Task: estimate the hybrid DFT (HSE06) result for the (110) surface of Pt5Au [P4/mmm] (9.9 Å thick film).
Answer: WF 5.68 eV

Q: What does hybrid DFT (HSE06) give for a slab model of the (101) surface of RuCo4Al5 (~11 Å slab cut parallel to {510} of the cubic parent structure, with Ge occupying the outermost Al sites) (remark: doubtful)?
A: The WF is 4.53 eV.

Task: estimate the AM05 result for the (110) surface of AgCu5 [Amm2] (6.7 Å film).
Answer: WF 4.13 eV

Task: estimate the DFT-PBEsol result for the (110) surface of Ca2YAg [P4mm] (12.9 Å film).
Answer: WF 2.96 eV